Simulation summary

RbBeInBr4 (No. 11) by HSE06 hybrid DFT -> calculated electronic band gap 4.28 eV
C7H9Cl4Hg2NO (No. 2) by HSE06 hybrid DFT -> calculated electronic band gap 4.13 eV
bis-boronic acid (H4B2O4) (No. 14) by r2SCAN+rVV10 -> average Bader volume per H atom 1.6 Å3, average Bader volume per B atom 5.0 Å3, average Bader volume per O atom 16.8 Å3
Li3Sc2PuTe6 (C2/m) by r2SCAN+rVV10 -> nearest-neighbour Li–Te distance 2.91 Å, nearest-neighbour Sc–Te distance 2.94 Å, nearest-neighbour Pu–Te distance 3.10 Å
Hf3RhIr2Al3 (P-62m), 193Ir Mössbauer spectrum by r2SCAN meta-GGA -> δIS (Ir, rel. to Ir metal) 1.82 mm/s
La11Pd4Ag9 (No. 65) by r2SCAN meta-GGA -> Ag 4d orbital occupancy per atom 9.7, occupied Ag 4d band centre relative to EF -4.96 eV
MgPuF5 (No. 15) by r2SCAN+U -> electric field gradient Vzz at Mg -1.27 ×10²¹ V/m², EFG asymmetry parameter η at the Mg site 0.68, Mg quadrupolar coupling magnitude 6.10 MHz, Mg NQR frequency ν_NQR (highest line) 1.70 MHz
CaAg2V4O12 (No. 125) by r2SCAN meta-GGA -> bulk/shear modulus ratio 2.66, compressional wave velocity 4.90 km/s, transverse elastic wave velocity vt 2.45 km/s, average sound velocity 2.75 km/s, θD 340 K, minimum lattice thermal conductivity 0.94 W/mK
FeNiIr2 (I4/mmm) by r2SCAN meta-GGA -> σ_abs/V for a small spherical nanoparticle in water at λ = 400–700 nm 8.4 μm²/μm³, σ_abs/V for a small spherical nanoparticle in water at λ = 700–1350 nm 2.3 μm²/μm³
K2Li2SiO4 (P-1) by r2SCAN meta-GGA -> CBM effective mass 0.51 m₀
LaYSb2O8 (No. 82) by r2SCAN meta-GGA -> bulk modulus B0 131 GPa
La2Ir3CuGe4 (P-4m2) by r2SCAN meta-GGA -> mean Bader effective charge QB of La 1.62 e, mean Bader effective charge QB of Ir -1.23 e, mean Bader effective charge QB of Cu -0.03 e, mean Bader effective charge QB of Ge 0.12 e